compound; method; computed smallest direct gap [eV]
double perovskite MoZnBa2O6; DFT-HSE06; 3.67